First-principles data

freestanding Hf$_{0.5}$Zr$_{0.5}$O$_2$ membrane with (011) faces and 8 cation layers, derived from the monoclinic P21/c polymorph, Hf and Zr in alternate planes, with 1 × (3 O replaced by 2 N) on each face per 38 Å² cell / r²SCAN+rVV10 (remark: not checked against measurements) / mean metal–ligand bond distance ⟨d⟩ in metal layer 7 numbered from the termination with the higher vacuum level: 2.140 Å / mean metal–ligand bond distance ⟨d⟩ in metal layer 8 numbered from the termination with the higher vacuum level: 2.060 Å